Simulation summary

r2SCAN+rVV10 gives one Ar atom in amorphous SiO_x network with stoichiometry x = 1.5 (represented by Si44O66) (at one cell's bottleneck, in a ring of 8 Si and 7 O atoms, centred 2.11 Å from the nearest atom of the undisturbed glass, closest contact Ar to O 2.58 Å, at the transition state) (remark: the glass is a bond-switching model) a net Bader charge of the argon atom of -0.01 e, a largest atomic displacement u_max (glass atoms only) of 0.55 angstrom and a glass deformation energy E_def of 0.56 eV.
r²SCAN gives Ar_i migration in rhodium monosilicide (Pnma) (Ar on a Si site with the Si atom pushed out at rest, highest saddle for 3D diffusion, Ar coordinated by 3 Rh and 3 Si, host Rh and Si displaced from lattice sites) an Ar Bader charge of -0.12 e and a V_Bader(Ar) of 14.4 Å³.
r2SCAN+rVV10 gives one Ar atom in SnO2 in non-crystalline form (at one cell's bottleneck, in a ring of 5 Sn and 5 O atoms, centred 1.63 Å from the nearest atom of the undisturbed glass, closest contact Ar to O 2.40 Å, at the transition state) (remark: a learned potential made the glass; bonds of the glass change) a net Bader charge of the argon atom of -0.01 e, a largest atomic displacement u_max (glass atoms only) of 1.95 angstrom, a glass deformation energy E_def of 3.23 eV and a residual strain energy after gas removal of 1.06 eV.
r²SCAN gives Ar_i migration in titanium (P6_3/mmc) (at the highest saddle for in-plane diffusion in (001), Ar coordinated by 6 Ti, host Ti displaced off lattice sites) an Ar Bader charge of -0.60 e and a V_Bader(Ar) of 16.2 Å³.
r²SCAN predicts that Ar_i migration in ruthenium metal (P6_3/mmc) (highest saddle point along the three-dimensional migration path, Ar with 5 Ru in its first coordination shell) has an Ar Bader charge of -0.29 e and a V_Bader(Ar) of 10.9 Å³.